Simulation summary

Formula, Symmetry, Method, Offset of the lowest direct bandgap above the fundamental bandgap in one-shot GW before excitonic corrections [eV]
ZnBe₃Se₄, I4̄2m, G₀W₀@r2SCAN, 0.00
MgHfO3, R3c, G₀W₀@r2SCAN, 0.02
PbB₂Se₄, P2₁/c, G₀W₀@r2SCAN, 0.02
spinel ZnIn₂O₄, -, G₀W₀@r2SCAN, 0.03
pyrochlore Lu₂Sn₂O₇, -, G₀W₀@r2SCAN, 0.00
Mg₄ZnO₅, C2/m, G₀W₀@r2SCAN, 0.54
Y₂P₄O₁₃, C222₁, G₀W₀@r2SCAN, 0.00
β-ZnMoO₄, -, G₀W₀@r2SCAN, 0.00
Mg2ZnTe3, Cmc21, G₀W₀@r2SCAN, 0.00
AuGaI₄, I4̄, G₀W₀@r2SCAN, 0.00
Ba₃Sr₃Bi₂N₂, P6₃/mmc, G₀W₀@r2SCAN, 0.00
Ag₃PTe₄, Pmn2₁, G₀W₀@r2SCAN, 0.00
Li₂B₂Se₅, C2/c, G₀W₀@r2SCAN, 0.21
Y₂MoO₆, P2₁2₁2₁, G₀W₀@r2SCAN, 0.02
K₄Hf₅O₁₂, P3̄m1, G₀W₀@r2SCAN, 0.00
AgAlSnSe4, I-4, G₀W₀@r2SCAN, 0.00